DFT results

crystal & system & method & remark & result \\
\hline
amorphous SiO2 surface with OH at an areal density of 4.1 nm⁻² & C atom (in a molecule with no bond to the surface; bonded to 3 F and C) of intact adsorbed CF3COOH, adsorbed at a surface density of 0.69 × 10¹⁴ per cm² & HSE06 ΔSCF on r2SCAN+rVV10 geometries & not checked against measurements; one small patch, and a learned potential made the glass; the surface is metastable, as it has a lower form & ΔEB(C 1s) relative to C coordinated by 3 F and one C in CF3COOH gas -0.86 eV \\
Ru(0001) with one fcc-bound H atom per top-layer Ru atom & C atom (in C7H20NSi, which has no bond to the surface; bonded to 2 H, C and N; one of 2 alike) of reacted SiMe3(NEt2) (turned into C7H20NSi (with H from the slab, with no bond to the surface)), adsorbed at a surface density of 0.99 × 10¹⁴ per cm² & r2SCAN ΔSCF on r2SCAN+rVV10 geometries & not checked against measurements; other products may be lower; the hole is probably overscreened in this small cell & core-level C 1s binding-energy shift (relative to C bonded to 2 H, N and C in gaseous SiMe3(NEt2), after adding the adsorbate-free surface's work function) 0.84 eV; final-state (screening) part of the C 1s shift (relative to C bonded to 2 H, N and C in gaseous SiMe3(NEt2), after adding the adsorbate-free surface's work function) -1.87 eV \\
bare monoclinic HfO2(-111) & C atom (bonded to 3 H and N, and to Hf of the surface) of intact adsorbed HfCp(NMe2)3, coverage 0.76 per nm² & r2SCAN ΔSCF on r2SCAN+rVV10 geometries & not checked against measurements & binding-energy shift of the C 1s photoelectron line from that of C with 3 H and one N as bonded neighbours in the gaseous HfCp(NMe2)3 precursor 0.21 eV; C 1s core-level shift in the initial-state approximation, referenced to C bonded to 3 H and N in gaseous tris(dimethylamido)cyclopentadienylhafnium 1.59 eV; final-state term of ΔEB(C 1s) relative to C bonded to 3 H and N in gaseous Hf(C5H5)(NMe2)3 -1.38 eV \\
adsorbate-free Mo(110) & C atom (bonded to 2 H and 2 C; C-C 1.51 to 1.52 Å) of intact adsorbed BuNH2, adsorbed at a surface density of 0.89 × 10¹⁴ per cm² & PBEsol ΔSCF on r2SCAN+rVV10 geometries & not checked against measurements & core-level C 1s binding-energy shift (relative to C bonded to 2 H and 2 C in gaseous BuNH2, 1.52 and 1.53 Å from its heavy neighbours, after adding the adsorbate-free surface's work function) -0.75 eV \\
SiO2/4H-SiC (polar faces, model 4) & C atom (bonded to 2 H at 1.08 to 1.09 Å and 2 C at 1.60 Å; bonded to the added H; 0.6 Å into the 4H-SiC from the interface at the Si face (0001) of 4H-SiC) at a regular C-C bond with added H (charge -1; 0.5 Å into the 4H-SiC from the interface at the Si face (0001) of 4H-SiC) in a stack & PBEsol ΔSCF on HSE06 geometries & atoms' shifts narrowly missed their lab check; one small model of the interface; the named bond stays whole, and another breaks & C 1s core-level shift (CLS) referenced to the same atom in the defect-free cell -1.74 eV; initial-state part of the defect-induced C 1s BE shift (same atom, with vs. without the defect) -1.97 eV; ΔEB^final(C 1s), screening term only, vs. the same atom without the defect 0.23 eV \\
bare α-Al2O3(0001) & C atom (bonded to H and 3 F) of intact adsorbed CHF3, coverage 0.73 per nm² & PBEsol ΔSCF on r2SCAN+rVV10 geometries & not checked against measurements; less sure, as electrons probably drifted into a level that the hole pulls down & C 1s core-level binding energy shift ΔEB referenced to C coordinated by H and 3 F in the free CHF3 molecule -0.98 eV \\